First-principles data

With ωB97X-D3(BJ), we obtain for the bimolecular gas-phase exchange BBr3 + Al(CH3)2Cl → BBr2Cl + Al(CH3)2Br a first reactant's reacting B–Br bond length of 1.89 Å, a B–Br Mayer bond order in the first reactant (reacting bond) of 1.38, a Hirshfeld stockholder charge of the first reactant's boron atom of 0.09 e, a separation between the Al and Cl atoms of the second reactant's reacting bond of 2.11 Å, a MBO(Al–Cl) for the reacting bond in the second reactant of 1.14 and a charge on the aluminum centre in the second reactant by Hirshfeld partitioning of 0.58 e.